Computed values

When an isolated neutral Cr–Kr atom pair (state: lowest found, energy reference: free atoms) is calculated with scalar-relativistic r2SCAN (remark: not checked against measurements), the pair potential V(r) at r = 0.6 Å is 824.9 eV, the pair potential V(r) at r = 0.7 Å is 500.2 eV, the pair potential V(r) at r = 0.8 Å is 308.9 eV, the pair potential V(r) at r = 0.9 Å is 192.6 eV, the pair potential V(r) at r = 1 Å is 123.6 eV and the pair potential V(r) at r = 1.1 Å is 81.68 eV.

We ran rev-vdW-DF2 on atomic O on the stepped Ru(10-15) surface (1.0 O atoms/nm², most stable site) and found that its height h of O above the top atoms of the bare surface is 1.29 angstrom, its O–Ru nearest-neighbour distance is 1.89 angstrom and its net Bader charge of O is -0.80 e.

When the close-packed step with a square microfacet (A-step) on the N termination of the (111) surface of cubic TiN [No. 225] (single-height step on vicinal (112) with 6.9 Å wide terraces, no reconstruction, PBEsol lowest-energy edge at midpoint chemical potentials, minimum coordination number 3 at N, N-deficient by 0.33 atoms per repeat unit with respect to the bulk and terraces) is calculated with GGA-PBEsol (remark: the same calculation in r2SCAN+rVV10 missed its lab check; the unreconstructed terrace may be unstable against steps), the step-edge formation energy per repeat (Δμ at the centre of the window between the elemental limits) is -825 meV, the E$_{step}$ per unit length (μ midway between the pure-element limits) is -277.1 meV/Å, the formation energy per step period at the chemical potential of elemental titanium is -1473 meV and the formation energy per step period at the chemical potential of elemental nitrogen is -177 meV.

When the Co$_\text{i}$ defect in sinoite (Si$_{2}$ON$_{2}$) is calculated with HSE (remark: a lower state may be missing; this method missed its lab check), the q$_{max}$ (stable charge states) is 2 e.

We ran rev-vdW-DF2 on solid Ti(C5H4tBu)2Cl2 (molecular P21 phase with a 2-formula-unit primitive cell) and found that its ρ is 1.386 g/cm3 and its unit-cell length along the unique axis is 12.666 angstrom.

When a Zn atom (bonded to 4 O at 1.91 to 2.02 Å) in amorphous In-Zn oxide (In:Zn = 1:1) (defect-free, quenched sample 3) is calculated with LAK on r2SCAN geometries (remark: such values missed their lab check; a learned potential made the glass), the ⁶⁷Zn quadrupole coupling C_Q (eQV_zz/h) is 11.4 MHz.

When the O atom (of those within 4 Å) whose 1s level changes most at an O vacancy (charge +2) in amorphous 1:3:2 indium-gallium-zinc oxide is calculated with r2SCAN with a full core hole (remark: such values missed their lab check; a learned potential made the glass; some sites include a lasting rearrangement of the glass), the average K-edge X-ray absorption threshold of the 3 oxygen sites bound to 1 In, 2 Ga and 1 Zn, taken where the cross section reaches 0.25 Mb with 1 eV broadening and calibration against the measured peak of ZnO is 532.47 eV, the normalized first moment of the O K-edge absorption spectrum over 528–548 eV (1 eV broadening, calibrated to the measured ZnO peak, 16-site average) is 538.56 eV, the normalized first moment of the O K-edge XAS over 528–548 eV (1 eV broadening, energy axis aligned to the experimental ZnO peak, lowest of 16 sites) is 538.17 eV, the max E$_{centroid}$ across 16 sites for O K-edge XAS (528–548 eV, 1 eV broadening, calibrated on the measured ZnO peak) is 538.88 eV, the 1σ spread of the O K-edge absorption centroid over 16 sites is 0.23 eV and the centre of gravity of the oxygen K-edge absorption spectrum in the range 528–548 eV (broadened by 1 eV, calibrated to the experimental ZnO peak), mean for the 5 sites with 2 Ga and 1 Zn nearest neighbours is 538.55 eV.

We ran optB88-vdW//rev-vdW-DF2 on the reaction IrF6* + AlH2* → IrF5* + AlH2F* on Ir(111) (remark: the same calculation in rev-vdW-DF2 missed its lab check; a bond is so stretched that an adsorbate may be little more than its pieces; a lower path, on which other bonds change too, may exist) and found that its ΔE‡ from the separately adsorbed reactants is 0.22 eV.

We ran r²SCAN on an O atom (bonded to 1 In, 1 Ga and 1 Zn; 1.98 Å from the defect) at interstitial H (charge +1; as a hydroxyl; nearest metals In at 2.6 Å, In at 2.6 Å, In at 3.0 Å, Ga at 3.0 Å and Zn at 3.3 Å) in low-density non-crystalline InGaZnO$_{4}$ (mass density 4.75 g/cm³) (remark: not checked against measurements; a learned potential made the glass; without the cell's charged background, about 0.2 eV higher per unit of positive charge; with the core hole its sign may differ) and found that its O 1s BE shift (initial state only) vs. mean O BE of the defect-free film is -0.15 eV and its initial-state ΔBE(O 1s) vs. the same atom without the defect is 0.40 eV.

When the reaction CH3* + H* → CH4(g) (recombinative desorption) at two bonded surface atoms (Ga-CH3 and N-H) on otherwise clean (10-10)-oriented Al$_{0.25}$Ga$_{0.75}$N surface (periodic surface cell, 1.29 nm²) is calculated with r2SCAN+rVV10 (remark: one random arrangement of the alloy), the E$_{ZPE}$(TS) − E$_{ZPE}$(initial state) is -0.14 eV and the ZPE contribution to the reaction energy, taken to the separated products is -0.07 eV.

When Cl⁻ formation from gaseous Si$_{2}$HCl$_{5}$ by electron-induced ion-pair dissociation, leaving a rearranged SiCl$_{3}$SiHCl⁺ fragment (parent molecule: pentachlorodisilane) is calculated with r2SCAN-D4//ωB97X-D3(BJ) (remark: not checked against measurements), the E$_{th}$ (thermochemical, 0 K) is 8.50 eV.

We ran HSE on an O vacancy near the SiO$_{2}$/polar-GaN interfaces (interface 2 between GaN (N face, (000-1)) and amorphous SiO$_{2}$, 5.9 Å into the SiO$_{2}$, 2 Si nearest neighbours) (remark: one site in one model; shallow levels aren't counted; includes a wider rearrangement of the stack) and found that its thermodynamically stable charge state for E$_{F}$ at the GaN valence band maximum is 2 e and its favored charge state under n-type-limit conditions, E$_{F}$ = E$_{C}$ of GaN is 0.00 e.

We ran transition-state theory on r2SCAN+rVV10 on one H2 molecule in Si$_{32}$P$_{4}$O$_{74}$ supercell representing PSG with Si/P = 8 (closest guest–host pair H···O at 1.98 Å, in one cell's bottleneck, bounded by a ring of 9 Si, 2 P and 11 O and centred 1.42 Å from the nearest atom of the glass without the guest) (remark: not checked against measurements; the glass is a bond-switching model; uncertain by an order of magnitude or more; a real film may be far more permeable) and found that its decadic logarithm of the gas permeability coefficient in mol·m⁻¹·s⁻¹·Pa⁻¹ for that cell at infinite dilution and 25 °C is -22.8, its decadic logarithm of the gas permeability coefficient in mol·m⁻¹·s⁻¹·Pa⁻¹ for that cell at infinite dilution and 200 °C is -19.2, its decadic logarithm of the gas permeability coefficient in mol·m⁻¹·s⁻¹·Pa⁻¹ for that cell at infinite dilution and 400 °C is -17.3 and its decadic logarithm of the gas permeability coefficient in mol·m⁻¹·s⁻¹·Pa⁻¹ for that cell at infinite dilution and 900 °C is -15.3.

We ran transition-state theory on rev-vdW-DF2//r2SCAN+rVV10 on the reaction [C6H13S]* + HfCp(NMe2)3 → NMe2* + [C6H13S]Hf(C5H5)(NMe2)2 (HfCp(NMe2)3 = (cyclopentadienyl)tris(dimethylamido)hafnium) at a full inhibitor layer of hexanethiol (bound by HexSH → C6H13S* + ½ H2; 6.1 per nm²) on bare Cu(111) (1.48 nm² cell, gas at 10 Pa) (remark: not checked against measurements; a structure isn't fully relaxed; a surface atom is drawn up, over an unknown barrier; from a constrained structure, not a true saddle; the final products' energy is unknown; with estimated vibrations) and found that its log10 of the net rate per site in s⁻¹ at 150 °C, ignoring competing reactions is -38.4, its log10 of the net rate per site in s⁻¹ at 250 °C, ignoring competing reactions is -31.6 and its log10 of the net rate per site in s⁻¹ at 350 °C, ignoring competing reactions is -26.9.

When Cl_O in amorphous In-Ga-Zn-O (In:Ga:Zn = 2:2:1) (where the host O had one 1.86 Å bond to Ga and two bonds to In of 2.09 and 2.23 Å) is calculated with HSE06 (relaxed in HSE06) (remark: a learned potential made the glass; not checked against measurements; one site in one model; the ion has left its site, so it's more like an interstitial near a neutral vacancy), the (−/+) defect level below the bottom of the conduction band is -0.48 eV.

When the dissociation step *CH$_{3}$C → *CH$_{3}$ + *C on the (110) facet of Mo is calculated with RPBE//rev-vdW-DF2 (remark: not checked against measurements), the reaction energy at infinite separation of the adsorbed species is 0.25 eV.